{"compound": "La2Cu3Ga6", "space_group": "P-62m", "system": "(10-10) face, slab thickness = 13.1 Å", "method": "HSE", "remark": "doubtful: the cells may differ in a second way, such as a distortion that only some of them made, so their differences needn't come from the stated change", "work function φ [eV]": 3.48}